Calculated properties

orthorhombic iridium(IV) sulfide (IrS2) (No. 62) was studied in r²SCAN, where its bulk modulus B_0 equals 138 GPa.

triclinic PaFe2BeO6 (No. 1) was studied in r2SCAN+U, where its closest Be–O contact distance equals 1.60 Å, its closest Fe–O contact distance equals 1.92 Å and its closest Pa–O contact distance equals 2.12 Å.